Calculated properties

Calculations on Si substituting for Ni at the Σ3 (111)[1-10] symmetric tilt grain boundary in CsCl-type NiAl (1.76 solute atoms per nm²) with PBEsol + Landauer transport (remark: the same calculation in r2SCAN missed its lab check on pure metals' clean boundaries; may not be converged) yield an impurity-induced excess boundary resistance (resistance × area) of 0.144 fΩ m², a resistance-area product of 0.823 fΩ m², a R̄ of 47.2 % and a Landauer conductance per unit cross-sectional area of 0.5728 ×10¹⁵ S/m².
With PBEsol + Landauer transport, we obtain for F at the Σ3 (110) twist grain boundary in bcc Mo (interstitial, 2.37 solute atoms per nm²) (remark: the same calculation in r2SCAN missed its lab check on pure metals' clean boundaries; may not be converged) an impurity-induced excess boundary resistance (resistance × area) of 0.274 fΩ m², a resistance-area product of 1.01 fΩ m², a R̄ of 54.8 % and a Landauer conductance per unit cross-sectional area of 0.5405 ×10¹⁵ S/m².
Calculations on H at the Σ17 (410)[001] symmetric tilt grain boundary in fcc Cu (interstitial, 3.79 solute atoms per nm²) with r2SCAN + Landauer transport (remark: this method missed its lab check on pure metals' clean boundaries; may not be converged) yield an impurity-induced excess boundary resistance (resistance × area) of 0.074 fΩ m², a resistance-area product of 0.203 fΩ m², a R̄ of 18.8 % and a Landauer conductance per unit cross-sectional area of 0.9227 ×10¹⁵ S/m².
With r2SCAN + Landauer transport, we obtain for H interstitial at the asymmetric 70° (10 -6 -4 1)/(8 -6 -2 -9) grain boundary in hcp Ru (site ranked 58 of 112 from the most stable by a learned potential, 0.99 solute atoms per nm²) (remark: this method missed its lab check on pure metals' clean boundaries; it moved off that site as it relaxed) an impurity-induced excess boundary resistance (resistance × area) of 0.008 fΩ m², a resistance-area product of 0.767 fΩ m², an electron reflection coefficient R (mean), (10 -6 -4 1) side incidence of 51.9 %, an electron reflection coefficient R (mean), (8 -6 -2 -9) side incidence of 57.7 % and a Landauer conductance per unit cross-sectional area of 0.7138 ×10¹⁵ S/m².
Calculations on P at the Σ11 (113) symmetric tilt boundary about [1-10] in fcc Ir (substituting for Ir, 8.16 solute atoms per nm²) with r2SCAN + Landauer transport (remark: this method missed its lab check on pure metals' clean boundaries; the solute changed the boundary's structure; may not be converged) yield an impurity-induced excess boundary resistance (resistance × area) of 0.374 fΩ m², a resistance-area product of 0.658 fΩ m², a R̄ of 57.3 % and a Landauer conductance per unit cross-sectional area of 0.8709 ×10¹⁵ S/m².
Calculations on Cu at the Σ11 (113)[1-10] symmetric tilt grain boundary in fcc Rh (substituting for Rh, 8.35 solute atoms per nm²) with PBEsol + Landauer transport (remark: the same calculation in r2SCAN missed its lab check on pure metals' clean boundaries; may not be converged) yield an impurity-induced excess boundary resistance (resistance × area) of 0.192 fΩ m², a resistance-area product of 0.393 fΩ m², a R̄ of 48.0 % and a Landauer conductance per unit cross-sectional area of 1.220 ×10¹⁵ S/m².
With r2SCAN + Landauer transport, we obtain for the Mg-on-Ru substitutional defect at a CsCl-type RuAl Σ5 (310)[001] symmetric tilt CSL boundary (3.55 solute atoms per nm²) (remark: this method missed its lab check on pure metals' clean boundaries; may not be converged) an impurity-induced excess boundary resistance (resistance × area) of -0.23 fΩ m², a resistance-area product of 2.16 fΩ m², a R̄ of 73.9 % and a Landauer conductance per unit cross-sectional area of 0.3419 ×10¹⁵ S/m².
Calculations on C at the asymmetric 31° grain boundary (-5 -3 4)/(-3 2 1) in θ-CuAl2 (lowest arrangement found, 1.81 solute atoms per nm²) with PBEsol + Landauer transport (remark: the same calculation in r2SCAN missed its lab check on pure metals' clean boundaries) yield an impurity-induced excess boundary resistance (resistance × area) of 0.159 fΩ m², a resistance-area product of 1.09 fΩ m², an electron reflection coefficient R (mean), (-5 -3 4) side incidence of 52.4 %, an electron reflection coefficient R (mean), (-3 2 1) side incidence of 50.9 % and a Landauer conductance per unit cross-sectional area of 0.4736 ×10¹⁵ S/m².